Simulation summary

ωB97M-V/SMD//B3LYP-D4 run on reaction SiF2(NH2)(NHSiH3) + H2O → SiH3(NH2) + SiF2(OH)(NH2) in aqueous solution, solutes in molecular (undissociated) form, 1 M in pure water, implicit solvation only (remark: checked against only a few measurements) finished: change in Gibbs energy on reaction at 25 °C = -32.6 kJ/mol, ΔrE (electronic) = -17.5 kJ/mol
r²SCAN-D4/SMD//B3LYP-D4 run on aqueous-phase reaction between HF and Si(OH)3(OSiF2(OH)) producing SiF3(OH) and Si(OH)4, solutes in molecular (undissociated) form, 1 M in pure water, implicit solvation only (remark: checked against only a few measurements; the continuum hydrates HF too weakly) finished: change in Gibbs energy on reaction at 25 °C = -25.7 kJ/mol